Calculated properties

Task: estimate the RPBE result for a single Co adatom on the Al(111) surface whose outermost layer is one-quarter Ag (remark: the same calculation in r2SCAN+rVV10 missed its lab check on metal adatoms; the adatom is metastable, as it's lower once it enters or rearranges the surface; functionals disagree on its spin; the added element's arrangement is assumed).
Answer: adsorption energy from the free atom (negative if bound) -3.051 eV

Task: estimate the r2SCAN+rVV10 result for a periodic (110) heterostructure of alternating SrTiO3 and CaTiO3 perovskite layers (2 and 2 cation planes in turn, stress-free, space group P-1) (remark: not checked against measurements).
Answer: effective coordination number of Ca 8.4, largest displacement of Ca from its ideal site 0.20 Å, mean bond length of Ti 1.951 Å, shortest bond of Ti 1.880 Å, effective coordination number of Ti 5.9 and largest displacement of Ti from its ideal site 0.08 Å

Q: What does r2SCAN-D4/SMD//B3LYP-D4 give for the aqueous reaction of the OH⁻ ion with TiF3-NH2 (a model cluster for the oxidised surface of titanium nitride) that breaks the Ti–N bond (3 further explicit waters, etchant at 1 mol/L, hydrolysis) (remark: this method missed its lab check; the change with temperature is unreliable; the metal has fewer neighbors than in many solids, so may react far more easily than its film; the metal may hold too few waters; ωB97M-V's barriers on metals are below measured ones)?
A: The log10 of the Eyring rate per bond in s⁻¹ (80 °C, 1 mol/L of etchant) is 8.6.

Task: estimate the PBEsol result for the band of the C-H stretch of CH2 bonded to C and N (the 3rd highest in wavenumber of 4 such; one mode per cell) at the reacting site after the step Si-H* + Hf(NEt2)4 → Si-Hf(NEt2)3* + HNEt2 on H-terminated Si(100)-(2×1) (one H per dimer atom) (1.2 nm² cell) (remark: the product may have lower forms).
Answer: mean length of the stretching bonds 1.128 Å

Task: estimate the r2SCAN result for a Ga atom (neighbours O at 1.80, 1.84, 1.84 and 1.94 Å; nearest metal Ga at 3.29 Å; 2.43 Å from the defect) at interstitial H (charge +1; as a hydroxyl; nearest metals Ga at 2.4 Å, In at 2.6 Å, In at 2.7 Å, In at 3.4 Å and In at 3.6 Å) in a-In-Ga-O (cation ratio In:Ga = 3:1) (remark: such values missed their lab check; a learned potential made the glass).
Answer: quadrupole coupling C_Q of ⁷¹Ga 22.7 MHz and field-gradient asymmetry η 0.86

Q: What does HSE06 on r2SCAN geometries give for an O atom (bonded to 2 In and 1 Ga; 3.20 Å from the defect) at interstitial H (charge +1; as a hydroxyl; nearest metals Ga at 2.5 Å, In at 2.9 Å, In at 2.9 Å, Ga at 3.0 Å and Ga at 3.2 Å) in a-In-Ga-O (cation ratio In:Ga = 1:2) (remark: such values missed their lab check; a learned potential made the glass; the structure isn't a minimum in HSE06)?
A: The quadrupole coupling C_Q of ¹⁷O is 5.96 MHz.

Q: What does PW6B95-D3(BJ)//ωB97X-D3(BJ) give for the gas-phase ligand exchange RhCl3 + Si(CH3)3(N(CH3)2) → Rh(N(CH3)2)Cl2 + SiCl(CH3)3 (remark: not checked against measurements; a ground state's spin is unsure)?
A: The activation enthalpy at 298 K (from separated reactants, singlet path) is -98.9 kJ/mol.

Q: What does a collision-limit estimate on PBE0-D3(BJ) give for the gas-phase reaction HfI(OMe)3 → Hf(OMe)3 + I (remark: not checked against measurements)?
A: The log10 of an upper bound on the high-pressure rate constant in s⁻¹ (200 °C) is -23.1, the log10 of an upper bound on the high-pressure rate constant in s⁻¹ (300 °C) is -15.9 and the log10 of an upper bound on the high-pressure rate constant in s⁻¹ (400 °C) is -10.9.

Q: What does PBEsol give for Ti_Ru at the RuAl(110)/α-quartz SiO2(0001) coincidence interface with O-terminated SiO2 (one solute atom per 1.26 nm², matched at 10:6 surface cells, rotated by 0°, SiO2 strained by 1.1% and -1%) (remark: not checked against measurements; an idealized interface, with no sites tried inside the SiO2; the partner has distorted; the interface was relaxed in a higher electronic state)?
A: The segregation energy from a substitutional site in bulk RuAl (negative if bound) (most stable site) is -2.26 eV.

Q: What does r2SCAN molecular dynamics give for one impact of a neutral 50 eV Ar atom on aminated monoclinic HfO2(001), with 3.8 bridging NH2 and 3.8 bridging OH per nm², after adding 3.8 HF per nm² (incident along the normal, on a line that passes 0.12 Å from F 0.3 Å above the top and 1.94 Å from Hf 0.8 Å below the top, slab at 0 K, depths below the host's highest atom, negative above it) (remark: the total energy wasn't well conserved; one trajectory, not a mean)?
A: The kinetic energy of the projectile (at 30 fs) is 3.44 eV, the kinetic energy of the projectile (at 61.1 fs) is 0.55 eV, the kinetic energy of the projectile (at 97.1 fs) is 4.23 eV, the kinetic energy of the projectile (at 110.6 fs) is 4.34 eV, the kinetic energy of the projectile (at 124.1 fs) is 4.34 eV and the kinetic energy of the projectile (at 151.1 fs) is 4.32 eV.

Q: What does transition-state theory on r2SCAN+rVV10 with PBEsol's prefactor give for Cr/Rh(111) (single adatom, B step, triangular microfacet) (remark: this method missed its lab check on barriers; the slab's magnetism may be an artefact)?
A: The rate per path of hopping on the terrace (25 °C) is 2.8e+10 s⁻¹ and the rate per path of hopping on the terrace (100 °C) is 7e+10 s⁻¹.

Q: What does HSE06-D3(BJ)//r2SCAN+rVV10 give for the reaction N-H* + N-Al(NH2)2* → (N)2Al(NH2)* + NH3 (condensation; following N-H* + AlMe3 → N-AlMe2* + CH4 and then N-AlMe2* + NH3 → N-AlMe(NH2)* + CH4 and then N-AlMe(NH2)* + NH3 → N-Al(NH2)2* + CH4; the grafted Al is bonded to one N and one NH2 of the surface) on AlN(10-10) terminated by Al–NH2 and N–H groups (one per surface Al and N, respectively) (0.93 nm² cell) (remark: not checked against measurements; may be largely strain)?
A: The reaction energy (to the separated products) is 2.68 eV, the reaction energy (to the adsorbed products, before desorption) is 0.32 eV and the desorption energy of the gaseous product is 2.36 eV.

Task: estimate the PBE0-D3(BJ)//ωB97X-D3(BJ) result for the reaction of Ga(C2H5)2(NH2) with NH3 to form Ga(C2H5)(NH2)2 and C2H6 in the gas phase (remark: the same calculation in ωB97M-V missed its lab check on activation energies).
Answer: activation enthalpy at 298 K (from separated reactants, singlet path) 77.5 kJ/mol

Task: estimate the optB88-vdW//rev-vdW-DF2 result for the TaCl5* → TaCl4* + Cl* step on Al3Ta(110) with Al termination and 7.2 Cl per nm² preadsorbed (1.4 nm² cell) (remark: the same calculation in rev-vdW-DF2 missed its lab check on clean surfaces' barriers; the barrier may be far too high, as the path may not begin at the reactant's lowest pose; the surface itself rearranges; counts from the reactant's rearranged layer; may include a further rebuilding of the surface; DFT didn't follow the whole path).
Answer: energy of the transition state relative to the gas-phase reactant 0.41 eV

Q: What does r2SCAN on r2SCAN+rVV10 geometries give for a C atom (in C2H6Ga; bonded to 3 H and Ga; one of 2 alike) of the adsorbed product of the step GaMe3 → GaMe2* + Me* on bare Pt(111) (coverage 0.94 per nm²) (remark: the program warned about the relaxation's electronic state; the product may have lower forms)?
A: The Bader charge of C (ground state) is -0.42 e, the Bader charge of C (with the core hole, counting its charge) is -1.23 e, the adsorbate's gain of Bader electrons with the core hole (which overstates the charge transfer) is 0.51 and the range of the initial-state C 1s shifts over the like atoms (highest less lowest) is 0.05 eV.

Task: estimate the LDA result for (Li, Ta) co-doped layered hexagonal GaN with 12.5% Li and 12.5% Ta on the cation sites, layers held flat (stress-free, one quasi-random Ga36Li6Ta6N48 cell) (remark: not checked against measurements).
Answer: energy relative to the wurtzite phase 189.1 meV per formula unit

Task: estimate the PBEsol result for diffusion of the pair of substitutional S and a vacancy on Si sites along the coherent interface of C54 TiSi2(001) with O-terminated α-quartz SiO2(0001) (matched at 1:1 surface cells, rotated by 0.1°, SiO2 strained by -2.9% and -3.4%, with a the shortest axis and c the longest) (remark: the same calculation in r2SCAN missed its lab check; an idealized interface).
Answer: segregation energy from the same defect in bulk TiSi2 (negative if bound) -2.76 eV

Task: estimate the r2SCAN result for an O atom (bonded to 2 In and 2 Ga; to 1 In and 2 Ga without the defect; 3.66 Å from the defect) at interstitial H (charge -1; as a hydroxyl; nearest metals Ga at 2.5 Å, Ga at 2.6 Å, Ga at 2.8 Å, Ga at 3.0 Å and Ga at 3.2 Å) in a-In-Ga-O (cation ratio In:Ga = 1:5) (remark: such values missed their lab check; a learned potential made the glass; metals trap two of the electrons, and in HSE06 such forms are almost never as stable as charge +1; includes a lasting rearrangement of the glass).
Answer: quadrupole coupling C_Q of ¹⁷O 2.70 MHz and field-gradient asymmetry η 0.77

Q: What does r2SCAN with HSE06 band edges + a polaron self-interaction correction give for a Ca_{Ga} center in alpha-gallia (remark: the host's gap may be too narrow; the carriers probably lie mostly on the host's atoms; this method missed its lab check)?
A: The transition level above valence band (0/-1) is 1.25 eV and the transition level below conduction band (0/-1) is 3.39 eV.

Q: What does PBEsol ΔSCF on r2SCAN+rVV10 geometries give for a C atom (bonded to 3 H and C; C-C 1.53 Å) of intact adsorbed tBuNH2 on Ir(111), with a quarter layer of O in fcc hollows (2×2) (coverage 0.98 per nm²) (remark: not checked against measurements; the hole is probably overscreened in this small cell)?
A: The core-level C 1s binding-energy shift (relative to C bonded to 3 H and C in gaseous tBuNH2, 1.53 Å from its heavy neighbour, after adding the adsorbate-free surface's work function) is 0.32 eV.

Task: estimate the HISS + transition-state theory with r2SCAN prefactors result for missing oxygen atom in amorphous Ga-Zn oxide with an Ga-to-Zn atomic ratio of 5:1 (174-atom sample no. 7) (remark: a learned potential made the glass; not checked against measurements).
Answer: activation energy of the defect's diffusivity (charge +2, 100 to 400 °C) 1.54 eV and log10 of the diffusivity's Arrhenius prefactor in cm²/s (charge +2, 100 to 400 °C) -1.0

Q: What does r2SCAN+rVV10 give for the reaction O-AlMe(OiPr)* + N2O → O-Al(OMe)(OiPr)* + N2 (oxidant's insertion; following O-H* + AlMe2(OiPr) → O-AlMe(OiPr)* + CH4; the grafted Al is bonded to one O and one OH of the surface) on hydroxylated α-Al2O3(0001) (15.3 bridging OH nm⁻²) (1.37 nm² cell) (remark: not checked against measurements)?
A: The adsorption energy before reaction (negative if bound) is -0.39 eV, the reaction energy (from the separated reactants to the separated products) is -3.24 eV, the reaction energy (from the separated reactants to the adsorbed products, before desorption) is -3.45 eV and the desorption energy of the gaseous product is 0.21 eV.

Q: What does r2SCAN on HSE06 geometries give for the (S_{C} + N_{C}) complex in 4H-carborundum [P63mc, hexagonal] (4H polytype, charge 0, spin 1/2, on the hexagonal site of C and the quasi-cubic site of C, about Cs symmetry, nucleus: Si with 4 C at 1.88 to 1.90 Å, 2.75 Å from the atom with the most spin) (remark: probably depends on the cell's size; rough, as it's sensitive to the k-mesh; the isotropic part lacks core polarization)?
A: The isotropic ²⁹Si hyperfine coupling a is -24.2 MHz and the axial ²⁹Si hyperfine coupling b (A∥ = a + 2b) is -1.62 MHz.

Task: estimate the DD-PBE0 on HSE06 geometries result for the (Si_{C} + B_{C}) complex in cubic diamond (carbon) (charge 0, spin 1/2, about C3v symmetry, nucleus: B with 3 C at 1.54 Å and 1 Si at 1.83 Å, part of the defect and with the most spin).
Answer: isotropic ¹¹B hyperfine coupling a 22.3 MHz, axial ¹¹B hyperfine coupling b (A∥ = a + 2b) 27.7 MHz, quadrupole coupling eQVzz/h of ¹¹B 1.68 MHz and net spin on the atom (in its Voronoi cell) 0.301 electrons